DFT results

| Compound | Symmetry | System | Theory | Isotropic hyperfine parameter A$_{iso}$ of ¹⁴N [MHz] | Dipolar hyperfine coupling T of ¹⁴N (A∥ = A$_{iso}$ + 2T) [MHz] | ¹⁴N NQCC [MHz] | net spin within the atom's Voronoi cell [electrons] |
|---|---|---|---|---|---|---|---|
| wurtzite AlN | P6$_{3}$mc | Ir at the Al position, charge +1, spin 1/2, about C1 symmetry, nucleus: N with 3 Al at 1.89 to 1.92 Å and 1 Ir at 1.98 Å, 1.98 Å from the atom with the most spin | PBEsol on HSE06 geometries | 0.84 | 4.59 | 3.34 | 0.089 |